compound & symmetry & case & method & result \\
\hline
Be$_{2}$Si$_{2}$BiSb$_{3}$ & C2 & - & DFT-PBEsol & bulk modulus K 59 GPa \\
MgPb$_{3}$Sn$_{2}$Te$_{6}$ & C2/m & at p = 8 GPa & hybrid DFT (HSE06) & theoretical bandgap 0.5 eV \\